Q: What does DFT-PBEsol give for SnSeO (space group P3$_1$, trigonal)?
A: The conduction-band effective mass is 0.23 m₀.

Task: estimate the TASK result for Te$_2$Se (space group P6$_3$mc, hexagonal) (-1.5% uniaxial strain along [0001]).
Answer: conduction-band effective mass 0.16 m₀

Q: What does BEEF-vdW give for Pb$_2$Zn$_3$S$_5$ (space group R3m, rhombohedral) (at 3 GPa)?
A: The conduction-band effective mass is 0.85 m₀.

Q: What does hybrid DFT (HSE06) give for SnGeSSe (space group Pm) (+0.75% shear strain between [100] and [001])?
A: The conduction-band effective mass is 0.29 m₀.

Task: estimate the optB88-vdW result for Cd$_4$SnSiO$_8$ (space group P2/m, monoclinic) (at 6 GPa).
Answer: conduction-band effective mass 0.16 m₀

Task: estimate the GLLB-SC result for Zn$_4$S$_2$SeTe (space group P3m1, trigonal) (+2% uniaxial strain along [0001]).
Answer: conduction-band effective mass 0.15 m₀

Task: estimate the r2SCAN+D3(BJ) result for C6H4Br2S (space group P21/c) (at 1.5 GPa) (remark: doubtful).
Answer: conduction-band effective mass 3.39 m₀

Task: estimate the DFT (r2SCAN) result for Cs2ZnSi (space group Cmcm) (-3% biaxial strain in the (001) plane, other dimensions held).
Answer: conduction-band effective mass 0.57 m₀

Task: estimate the DFT (LDA) result for Au$_2$GeSe$_3$ (space group Cmc2$_1$, orthorhombic) (+1.5% biaxial strain in the (100) plane, other dimensions held).
Answer: conduction-band effective mass 0.48 m₀

Task: estimate the DFT (LDA) result for SiGeS$_4$ (space group I-4, tetragonal) (-3% biaxial strain in the (100) plane, other dimensions held).
Answer: conduction-band effective mass 0.85 m₀

Task: estimate the DFT (r2SCAN) result for Ba$_2$ZrO$_2$Se$_2$ (space group I4/mmm, tetragonal) (remark: doubtful).
Answer: conduction-band effective mass 0.57 m₀

Q: What does r2SCAN+D3(BJ) give for Al$_4$SeS$_3$ (space group P1, triclinic) (on the lattice of Ga4SeS3) (remark: doubtful)?
A: The conduction-band effective mass is 0.44 m₀.

Q: What does SG4 give for Y2SnGeO7 (space group Cm)?
A: The conduction-band effective mass is 0.45 m₀.

Q: What does DFT (r2SCAN) give for SnZrO3 (space group Amm2)?
A: The conduction-band effective mass is 0.37 m₀.

Q: What does DFT-PBEsol give for Li$_4$Ba$_2$SrCaP$_4$ (space group C2/m, monoclinic) (-0.75% uniaxial strain along [100]) (remark: doubtful)?
A: The conduction-band effective mass is 0.43 m₀.

Q: What does AM05 give for Pb$_3$Ti$_2$SnO$_9$ (space group Cm, monoclinic) (-3% uniaxial strain along [001])?
A: The conduction-band effective mass is 1.27 m₀.